Computed values

Within r²SCAN+U+rVV10, MnV2Br6 (C2/m) is found to have a zz component of the Mn electric-field-gradient tensor in its principal axis system of 0.31 ×10²¹ V/m², a η_Q(Mn) of 0.00, an abs(C_Q) for Mn of 2.46 MHz, a highest nuclear quadrupole resonance frequency of manganese of 0.737 MHz, a zz component of the V electric-field-gradient tensor in its principal axis system of 0.28 ×10²¹ V/m² and a η_Q(V) of 0.26. BaRh6Si4 (P-6m2) was studied in DFT (r2SCAN), where its zz component of the Ba electric-field-gradient tensor in its principal axis system equals 1.50 ×10²¹ V/m², its η_Q(Ba) equals 0.00, its abs(C_Q) for Ba equals 8.53 MHz and its highest nuclear quadrupole resonance frequency of barium equals 4.27 MHz. trigonal TlPd2Se3 (P-3m1) was studied in DFT (r2SCAN), where its zz component of the Tl electric-field-gradient tensor in its principal axis system equals -15.6 ×10²¹ V/m², its η_Q(Tl) equals 0.00, its zz component of the Se electric-field-gradient tensor in its principal axis system equals -7.55 ×10²¹ V/m² and its η_Q(Se) equals 0.25. Within DFT (r2SCAN), Pd8Cu2In (C2/m) is found to have a zz component of the Cu electric-field-gradient tensor in its principal axis system of -0.69 ×10²¹ V/m², a η_Q(Cu) of 0.42, an abs(C_Q) for Cu of 3.69 MHz, a highest nuclear quadrupole resonance frequency of copper of 1.90 MHz, a zz component of the In electric-field-gradient tensor in its principal axis system of 2.09 ×10²¹ V/m² and a η_Q(In) of 0.46. orthorhombic BaMgZnAl2 (Imm2) was studied in DFT (r2SCAN), where its zz component of the Ba electric-field-gradient tensor in its principal axis system equals 4.86 ×10²¹ V/m², its η_Q(Ba) equals 0.19, its abs(C_Q) for Ba equals 27.8 MHz, its highest nuclear quadrupole resonance frequency of barium equals 14.0 MHz, its zz component of the Mg electric-field-gradient tensor in its principal axis system equals -0.73 ×10²¹ V/m² and its η_Q(Mg) equals 0.79. orthorhombic Y4Au3Sn (Pmm2) was studied in DFT (r2SCAN), where its zz component of the Sn electric-field-gradient tensor in its principal axis system equals -0.97 ×10²¹ V/m² and its η_Q(Sn) equals 0.79. tetragonal LaMg2SnGe (I4mm) was studied in DFT (r2SCAN), where its zz component of the La electric-field-gradient tensor in its principal axis system equals 4.08 ×10²¹ V/m², its η_Q(La) equals 0.00, its abs(C_Q) for La equals 20.3 MHz, its highest nuclear quadrupole resonance frequency of lanthanum equals 4.36 MHz, its zz component of the Mg electric-field-gradient tensor in its principal axis system equals 0.15 ×10²¹ V/m² and its η_Q(Mg) equals 0.24. Within r²SCAN+U, monoclinic Li4CoIrO6 (C2) is found to have a zz component of the Co electric-field-gradient tensor in its principal axis system of -2.56 ×10²¹ V/m², a η_Q(Co) of 0.75, an abs(C_Q) for Co of 26.0 MHz and a highest nuclear quadrupole resonance frequency of cobalt of 5.23 MHz.